First-principles data

crystal & system & method & remark & thermochemical reaction threshold ΔE(0 K) [eV] \\
\hline
gas-phase ion-pair formation e⁻ + MnCp(CO)(N2) → Mn(CO)(N2)⁺ + Cp⁻ + e⁻ & - & ωB97M-V//ωB97X-D3(BJ) & not checked against measurements; a ground state's spin is unsure & 7.75 \\
gas-phase dissociative electron attachment e⁻ + AsH(OiPr)2 → As(OiPr)2⁻ + H & - & PBE0-D3(BJ)//ωB97X-D3(BJ) & not checked against measurements & 1.86 \\
gas-phase ion-pair formation e⁻ + WCl5(SMe) → WCl5⁻ + SMe⁺ (rearranged) + e⁻ & - & ωB97M-V//ωB97X-D3(BJ) & not checked against measurements; far from the other functionals & 5.42 \\
gas-phase dissociative ionization e⁻ + ZnMe(tBu) → ZnMe + tBu⁺ + 2 e⁻ & - & CCSD(T)//ωB97X-D3(BJ) & not checked against measurements & 9.60 \\
gas-phase dissociative ionization e⁻ + Si(NMe2)2 → Si(NMe2) + NMe2⁺ (rearranged) + 2 e⁻ & - & CCSD(T)//ωB97X-D3(BJ) & not checked against measurements & 9.32 \\
gas-phase dissociative ionization e⁻ + NbCl4(OtBu) → NbCl4 + OtBu⁺ (rearranged) + 2 e⁻ & - & B2GP-PLYP-D3(BJ)//ωB97X-D3(BJ) & not checked against measurements & 9.54 \\
gas-phase electron-impact dissociative ionization of NbF$_5$·py to neutral NbF$_4$·py + F⁺, with 2 electrons outgoing & py: pyridine & r2SCAN-D4//ωB97X-D3(BJ) & not checked against measurements & 23.10 \\
gas-phase ion-pair formation e⁻ + Zr(OMe)4(NHMe2) → Zr(OMe)3(NHMe2)⁺ + OCH3⁻ + e⁻ & - & PBE0-D3(BJ)//ωB97X-D3(BJ) & not checked against measurements & 7.38 \\
the gas-phase dissociative ionization e⁻ + Te(NEt2)(OH) → Te(NEt2)⁺ + OH + 2 e⁻ & - & PBE0-D3(BJ)//ωB97X-D3(BJ) & not checked against measurements; a ground state's spin is unsure & 9.87 \\
gas-phase dissociative electron attachment e⁻ + Nb(O)H(OiPr)2 → NbO(OiPr)2 + H⁻ & - & PBE0-D3(BJ)//ωB97X-D3(BJ) & not checked against measurements & 2.46 \\
gas-phase ion-pair formation e⁻ + NbCl4(OiPr) → NbCl4⁻ + OiPr⁺ (rearranged) + e⁻ & - & r2SCAN-D4//ωB97X-D3(BJ) & not checked against measurements & 6.69 \\
gas-phase dissociative ionization e⁻ + LaCl2(OtBu) → LaCl2 + OtBu⁺ (rearranged) + 2 e⁻ & - & r2SCAN-D4//ωB97X-D3(BJ) & not checked against measurements & 10.79 \\
gas-phase dissociative ionization e⁻ + W(CO)5(PMe3) → W(CO)5 + PMe3⁺ + 2 e⁻ & - & PBE0-D3(BJ)//ωB97X-D3(BJ) & not checked against measurements & 9.96 \\
the gas-phase dissociative ionization e⁻ + SbCl2(NHtBu) → SbCl2⁺ + NHtBu + 2 e⁻ & - & r2SCAN-D4//ωB97X-D3(BJ) & not checked against measurements & 10.84 \\
the gas-phase dissociative ionization e⁻ + RuH(hfac)(CO)2 → Ru(hfac)(CO)2⁺ + H + 2 e⁻ & hfac: hexafluoroacetylacetonato & B2GP-PLYP-D3(BJ)//ωB97X-D3(BJ) & not checked against measurements & 11.49 \\
the gas-phase dissociative electron attachment e⁻ + SeMePh → SePh⁻ + CH3 & - & PBE0-D3(BJ)//ωB97X-D3(BJ) & not checked against measurements & 0.31 \\
gas-phase dissociative ionization e⁻ + Zr(OMe)3(SMe) → Zr(OMe)3 + SMe⁺ (rearranged) + 2 e⁻ & - & B2GP-PLYP-D3(BJ)//ωB97X-D3(BJ) & not checked against measurements & 11.62 \\
gas-phase ion-pair formation e⁻ + SiEt(NMe2)2 → SiEt(NMe2)⁻ + NMe2⁺ (rearranged) + e⁻ & - & CCSD(T)//ωB97X-D3(BJ) & not checked against measurements & 8.07 \\
gas-phase dissociative ionization e⁻ + CrCp(CO)2(NO) → CrCp(CO)2⁺ + NO + 2 e⁻ & - & r2SCAN-D4//ωB97X-D3(BJ) & not checked against measurements; the double hybrid and the other functionals disagree & 10.07 \\
the gas-phase dissociative electron attachment e⁻ + Sb(OH)(OiPr)2 → Sb(OiPr)2⁻ + OH & - & r2SCAN-D4//ωB97X-D3(BJ) & not checked against measurements & 2.56 \\
gas-phase ion-pair formation e⁻ + SiCl3(hmds) → SiCl2(hmds)⁺ (rearranged) + Cl⁻ + e⁻ & hmds: bis(trimethylsilyl)amido & B2GP-PLYP-D3(BJ)//ωB97X-D3(BJ) & not checked against measurements & 6.66 \\
gas-phase dissociative electron attachment e⁻ + Ti(vinyl)(NMe2)3 → Ti(NMe2)3 + C2H3⁻ & - & ωB97M-V//ωB97X-D3(BJ) & not checked against measurements & 2.38 \\
reaction Fe(CO)$_4$(PF$_3$)(g) + e⁻ → Fe(CO)$_3$(PF$_3$)(g) + CO⁺(g) + 2e⁻ & - & r2SCAN-D4//ωB97X-D3(BJ) & not checked against measurements; the double hybrid and the other functionals disagree; a ground state's spin is unsure & 15.74 \\
gas-phase dissociative ionization e⁻ + MgPhCl → MgPh⁺ + Cl + 2 e⁻ & - & B2GP-PLYP-D3(BJ)//ωB97X-D3(BJ) & not checked against measurements & 11.33 \\
the gas-phase dissociative electron attachment e⁻ + VPhCl3 → VCl3 + Ph⁻ & - & r2SCAN-D4//ωB97X-D3(BJ) & not checked against measurements & 1.52 \\
gas-phase ion-pair formation e⁻ + V(NtBu)H3 → V(NtBu)H2⁺ (rearranged) + H⁻ + e⁻ & - & PBE0-D3(BJ)//ωB97X-D3(BJ) & not checked against measurements; the double hybrid and the other functionals disagree & 7.46 \\
gas-phase dissociative ionization e⁻ + YCl2(NHtBu) → YCl(NHtBu)⁺ (rearranged) + Cl + 2 e⁻ & - & B2GP-PLYP-D3(BJ)//ωB97X-D3(BJ) & not checked against measurements & 10.92 \\
gas-phase dissociative electron attachment e⁻ + Ru(NH2)(hfac)(CO)2 → Ru(hfac)(CO)2 + NH2⁻ & hfac: hexafluoroacetylacetonato & PBE0-D3(BJ)//ωB97X-D3(BJ) & not checked against measurements & 1.57 \\
the gas-phase dissociative electron attachment e⁻ + AsMe2(OiPr) → AsMe2⁻ + OiPr & - & ωB97M-V//ωB97X-D3(BJ) & not checked against measurements & 2.47 \\
gas-phase dissociative electron attachment e⁻ + Co(CO)(NO)(CNMe) → Co(CO)(CNMe) + NO⁻ & CNMe: methyl isocyanide & CCSD(T)//ωB97X-D3(BJ) & not checked against measurements; some of this molecule's thresholds have a large triples correction & 1.69 \\
the gas-phase dissociative ionization e⁻ + La(NEtMe)2(OH) → La(NEtMe)(OH) + NEtMe⁺ (rearranged) + 2 e⁻ & - & PBE0-D3(BJ)//ωB97X-D3(BJ) & not checked against measurements & 8.50 \\
gas-phase dissociative ionization e⁻ + NiMe2(tmeda) → NiMe2⁺ + tmeda + 2 e⁻ & tmeda: tetramethylethylenediamine & PBE0-D3(BJ)//ωB97X-D3(BJ) & not checked against measurements & 9.25 \\